Calculated properties

[HSE06] Si, Al at a substitutional site neighboring N at a substitutional site (AlSi–NSi), charge -1, spin 1/2, about Cs symmetry, nucleus: Si with 4 Si at 2.36 Å, 5.87 Å from the atom with the most spin (remark: the isotropic part lacks core polarization): principal ²⁹Si hyperfine value (smallest in size) = -15.8 MHz, principal ²⁹Si hyperfine value (middle in size) = -16.3 MHz, principal ²⁹Si hyperfine value (largest in size) = -21.6 MHz